Calculated properties

Formula & Space group & System & Method & Remark & Result \\
\hline
BaAl$_{2}$ZrO$_{6}$ & P2$_{1}$/c, no. 14 & at a pressure of 2.5 GPa & vdW-DF-C09 & doubtful & electron effective mass m* 0.87 m_0 \\
potassium magnesium phosphate (KMgPO$_{4}$) & P2$_{1}$/c, no. 14 & - & PBEsol & - & electron effective mass m* 0.51 m_0 \\
Zr2NbCo2 & Immm & - & PET-OMat-S (machine-learned potential) & - & average volume per atom 17 Å³ per atom \\
SrPdCu$_{4}$ & P$\bar{6}$m2, no. 187 & (0001) in-plane biaxial strain of +1.5% & N12 & - & theoretical band gap 0.0 eV \\
ScInPbCl6 & P312 & +1.5% uniaxial strain along [0001], other dimensions held & OFR2 & - & strain energy E$_{s}$ 0.037 meV per atom; uniaxial normal stress (compression negative) 0.299 GPa \\
η-AuSn$_{4}$ & Ccce, no. 68 & shear strain of +4.5% between the [010] and [001] directions & PBEsol & - & average DOS within approximately ±0.2 eV of the Fermi level 0.451 states/eV per atom; σ$_{shear}$ 0.234 GPa \\
FeCoNi$_{2}$ & Pmm2, no. 25 & shear strain of +2.25% between the [001] and [100] directions & EAM (force field) & - & strain energy E$_{s}$ 1.955 meV per atom; σ$_{shear}$ 2.490 GPa \\
VPtSe₃Te & No. 8 & +2% biaxial strain in the (100) plane & rev-vdW-DF2 & - & largest atomic spin magnetic moment 1.099 μB; strain energy E$_{s}$ 4.742 meV per atom; average in-plane stress (tensile positive) 1.895 GPa \\
ordered Rb₀.₂₅Li₀.₇₅AlH & Pm & - & ωB97X & - & theoretical band gap 4.1 eV \\
Sc$_{3}$Co$_{4}$Zn & R$\bar{3}$m, no. 166 & - & PET-OMat-S (machine-learned potential) & - & average volume per atom 14 Å³ per atom \\
TaW$_{3}$S$_{4}$Se$_{4}$ & Imm2, no. 44 & (010) in-plane biaxial strain of -0.8% & r2SCAN+D3(BJ) & - & distance from sulfur to the furthest atom in its first coordination sphere 2.424 Å; out-of-plane strain normal to (010) 0.263 % \\
Fe$_{6}$GaGe & P$\bar{6}$m2, no. 187 & (0001) in-plane biaxial strain of -1% & WC & - & average DOS within approximately ±0.2 eV of the Fermi level 0.636 states/eV per atom; spin polarization near E$_{F}$ -20.39 %; largest atomic spin magnetic moment 2.199 μB \\
Zn$_{3}$CdGa$_{2}$N$_{2}$O$_{4}$ & P1, no. 1 & uniaxially strained by +0.75% along [100] & r2SCAN & - & average volume per atom 12 Å³ per atom \\
C$_{6}$H$_{10}$Cl$_{4}$N$_{4}$Sn & P$\bar{1}$, no. 2 & - & rVV10 & - & theoretical minimum direct band gap 1.654 eV \\
Mg3Y2LuN3O3 & C2/m & on the lattice of Mg3LuSc2N3O3 & r2SCAN & - & aggregate shear-wave velocity V$_{S}$ 4.983 km/s; Θ$_{D}$ (elastic) 740.0 K \\
BaCaCdAs2 & Cmc21 & - & HSE06 & - & lattice parameter a 4.462 Å; b-axis lattice constant 17.83 Å; cell length c 7.176 Å; mass per unit volume 5.116 g cm⁻³; mean nearest-neighbour distance 2.891 Å \\
Mn$_{2}$Ni$_{4}$SiGe & P4/mmm, no. 123 & - & optB88-vdW & - & magnetic moment per atom 0.9 μB per atom \\
Sn$_{3}$HfS$_{3}$Se$_{5}$ & P3m1, no. 156 & - & LDA & doubtful: it includes the strain energy of another functional's geometry & formation enthalpy -0.7 eV per atom \\
PbHfSiO$_{5}$ & C2/c, no. 15 & (100) plane strained biaxially by +1.5%, remaining dimensions unchanged & LDA & - & theoretical minimum direct band gap 3.553 eV \\
FeCo$_{4}$In$_{5}$ & P4/mmm, no. 123 & - & r2SCAN & - & average DOS within approximately ±0.2 eV of the Fermi level 0.570 states/eV per atom; largest atomic spin magnetic moment 2.881 μB \\
Sr$_{2}$CN$_{2}$H$_{2}$ & P$\bar{3}$m1, no. 164 & - & r2SCAN & - & average volume per atom 17 Å³ per atom \\
Zr3Pd5 & P4/mmm & - & PBEsol & - & average volume per atom 17 Å³ per atom \\
CsCdH$_{3}$ & Pm$\bar{3}$m, no. 221 & - & PBEsol & - & average DOS within approximately ±0.2 eV of the Fermi level 0.087 states/eV per atom \\
AgPtCuAl5 & P4mm & - & PBEsol & doubtful: two programs disagree under PBEsol & RI at 193 nm 0.966 \\